Calculated properties

RhAl (Pm-3m), Mg substituting for Al at the (110) antiphase boundary, with a shift of 1/2[1-11], after sliding sideways from the ideal structure by r2SCAN → QTAIM charge of Mg in the site adjacent to the fault plane 1.60 e, distance between magnesium and its closest atom, for Mg on the site nearest the fault plane 2.627 Å, Q_Bader(Mg), far from the fault 1.62 e, shortest bond length of Mg in the bulk-like region away from the fault 2.623 Å, defect relaxation volume away from the fault, in the bulk-like region 1.7 Å3
interstitial O at the coincidence interface of Si-terminated CoSi2(111) with two sheets of graphene, most stable interstitial site, one solute atom per 1.10 nm², matched at 3:7 surface cells, rotated by 10.9°, graphene strained by 0.1% and 0.1% by r²SCAN+rVV10 (remark: not checked against measurements; an idealized interface, with no sites tried inside the graphene) → E_seg relative to a bulk CoSi2 interstitial site (negative = bound) -1.47 eV
amorphous SiO2 with 4.1 OH/nm², reaction O-H* + RuO4 → O-RuO3(OH)* at a full inhibitor layer of methanesulfonic acid (bound by MeSO3H + OH* → CH3SO3* + H2O; 3.4 per nm²), less one molecule per cell,, 1.45 nm² cell by HSE06-D3(BJ)//r²SCAN+rVV10 (remark: not checked against measurements; one patch of a glass that a learned potential made; the slab has a lower form) → saddle-point energy relative to the isolated reactants 0.99 eV, activation barrier from the adsorbed state 1.62 eV, change in transition-state energy on inhibition, inhibited minus uninhibited, most favourable site on each surface 0.18 eV, adsorbed-product state energy with respect to the isolated reactants 0.73 eV
the aqueous cleavage of the Si-Si bond of Si(SiH3)2(OH)-SiH3 (a cluster model of silicon) by OH⁻, 3 further explicit waters, etchant at 1 mol/L, associative path by ωB97M-V/SMD//B3LYP-D4 (remark: this method missed its lab check) → gas-phase electronic term ΔE‡_gas of the Gibbs energy of activation at 25 °C 71.1 kJ mol⁻¹, continuum solvation contribution to the Gibbs energy of activation at 25 °C -20.8 kJ mol⁻¹, ΔZPE term of the free-energy barrier ΔG‡ at 25 °C -9.0 kJ mol⁻¹, thermal enthalpy contribution to the Gibbs free energy of activation at 25 °C -4.6 kJ mol⁻¹, entropic contribution (−TΔS‡) to the Gibbs free energy of activation at 25 °C 12.2 kJ mol⁻¹
AlN(10-10), with one NH2 on each top Al and one H on each top N, after adsorbing 6.5 HF per nm², 0.93 nm² cell by r²SCAN+rVV10 → pre-modification mean Bader charge of surface Al that becomes bonded to 1 added F 2.51 e, q_Al from Bader analysis, averaged over surface Al with 1 bonded added F, after modification 2.53 e, ⟨d(Al–N)⟩ of the intact back bonds before modification for surface Al bonded to 1 of the added F atoms 1.898 Å, d_bb(Al–N), mean over intact back bonds, after modification, surface Al bonded to 1 added F 1.882 Å
baddeleyite-type HfO2, Zr atom occupying a Hf lattice site, neutral, 1e20 defects/cm³, averaged over directions by PBEsol (partly with r²SCAN force constants) + T-matrix and Boltzmann transport (remark: the same calculation in r2SCAN missed its lab check; the host's anharmonic force constants fit less well than usual) → phonon thermal conductivity at 300 K with mean free paths limited to 20 nm by boundary scattering 5.19 W/m-K, phonon thermal conductivity at 300 K with mean free paths limited to 100 nm by boundary scattering 8.17 W/m-K, phonon thermal conductivity at 300 K with mean free paths limited to 1000 nm by boundary scattering 11.4 W/m-K
unsupported (001) nanosheet comprising 2 cationic layers of t-ZrO2 (P42/nmc), indexed on a 3.6 × 3.6 × 5.2 Å cell, with 2 × (O replaced by 2 F) on each face per 26 Å² cell by PBEsol on r²SCAN+rVV10 geometries (remark: not checked against measurements; the film left that phase as it relaxed, and what it became depends on the search) → surface excess energy per unit area, averaged over the top and bottom surfaces and referenced to the crystal and free HF and H2O at 0 K -1.230 J m-2, formation energy relative to bulk monoclinic P21/c and gas-phase HF and H2O at 0 K -913.0 meV per cation, E_sub per substitution of 2 F for one O on the pristine slab, using HF and producing H2O (negative when energetically favoured) -1.998 eV, absolute vacuum-level difference between the two surfaces 0.00 eV
NiAs-type NbS by PBEsol (remark: the lattice has imaginary phonons at 295 K in one or more functionals) → lattice constant a 3.255 Å, c-axis lattice parameter 6.598 Å [lab value: a = 3.33, c = 6.39 Å (NiAs type)]